RPBE predicts that Ni substituting for Al at the Σ5 (210)[001] symmetric tilt grain boundary in L12 Al3Sc (0.89 at/nm² of solute) (remark: not checked against measurements) has a segregation energy from the same sort of site in bulk Al3Sc (negative if bound) (most stable site) of -0.81 eV.